Simulation summary

Sn3BiSbSe6 [P312, trigonal] was studied in HSE06 hybrid DFT (remark: doubtful: the cell and its end members may not have kept one structure), where its energy of mixing from Sn3Sb2Se6 and Sn3Bi2Se6 in the P-31m structure equals 0.951 meV/atom.